Simulation summary

DFT-r2SCAN run on K2LaCuNbO7 (I4mm) finished: formation energy per atom = -2.25 eV/atom
DFT-PBE run on La2Ni5Os2B6 (C2/m) finished: formation energy per atom = -0.29 eV/atom
DFT-PBE run on SrTeO3 (strontium tellurite) (P213) finished: formation energy per atom = -1.92 eV/atom
r2SCAN0 run on cubic perovskite cesium magnesium fluoride finished: formation energy per atom = -3.52 eV/atom